The (0001) surface plane of Al$_{2}$Ga$_{2}$Ge$_{4}$TeSe$_{3}$ [R3m] (against: TiO2) was studied in band alignment (HSE06, as a correction to r²SCAN) (remark: from the mean of two unlike faces), where its barrier for electrons from rutile TiO2 by HSE06 equals 1.21 eV, its barrier for holes from rutile TiO2 by HSE06 equals -3.44 eV and its limiting barrier from rutile TiO2 by HSE06 equals -3.44 eV.

The (100) surface of SnGe3Se4 [Pm] (against: TiO2) was studied in band alignment (HSE06, as a correction to r²SCAN+rVV10) (remark: from the mean of two unlike faces), where its barrier for electrons from rutile TiO2 by HSE06 equals 1.16 eV, its barrier for holes from rutile TiO2 by HSE06 equals -3.37 eV and its limiting barrier from rutile TiO2 by HSE06 equals -3.37 eV.